Simulation summary

compound & space group & method & result \\
\hline
Cu5Al & P-62m & DFT-r2SCAN & near-Fermi-level density of states (DOS, window half-width ≈ 0.2 eV) 0.271 states/eV per atom \\
Ir$_{2}$CoZn & #119 & DFT-HSE06 & near-Fermi-level density of states (DOS, window half-width ≈ 0.2 eV) 0.588 states/eV per atom; mean Fermi speed 4.062 10⁵ m/s \\